amorphous-phase InGaZnO4, Zn atom (bonded to 5 O; 3.90 Å from the defect) at interstitial H (charge -1; as H on metal; nearest metals In at 1.8 Å, Zn at 2.0 Å, Ga at 2.9 Å, Ga at 3.0 Å and Ga at 3.2 Å) / r2SCAN meta-GGA (remark: not checked against measurements; a learned potential made the glass; usually not the lowest form at this charge; includes a lasting rearrangement of the glass; without the cell's charged background, about 0.2 eV higher per unit of positive charge; with the core hole its sign may differ) / initial-state chemical shift of the Zn 1s binding energy from its mean in the defect-free film -0.70 eV / defect-induced initial-state shift in the Zn 1s binding energy of the same atom -0.09 eV
amorphous In-Ga-Zn oxide (In:Ga:Zn = 4:2:3), Zn atom (bonded to 4 O; 2.00 Å from the defect) at an O vacancy (charge +2; the missing O was bonded to 2 In, 1 Ga and 1 Zn; nearest metals Zn at 2.0 Å, In at 2.2 Å, Ga at 2.3 Å, In at 2.6 Å and Zn at 3.1 Å) / r2SCAN meta-GGA (remark: not checked against measurements; a learned potential made the glass; without the cell's charged background, about 0.2 eV higher per unit of positive charge; with the core hole its sign may differ) / initial-state chemical shift of the Zn 1s binding energy from its mean in the defect-free film -0.08 eV / defect-induced initial-state shift in the Zn 1s binding energy of the same atom -0.45 eV